{"compound": "an O vacancy with added 2 H near the interface of amorphous HfO2 on amorphous In2O3", "system": "0.0 Å into the amorphous HfO2 from interface 1", "method": "r²SCAN", "remark": "one site in one model; shallow levels aren't counted; the passivant doesn't stay bonded at the defect; a nearby site is lower; a lower state of another sort isn't counted; its depth differs with its charge", "most stable charge state over the full E_F range of the a-In2O3 bandgap [e]": 4}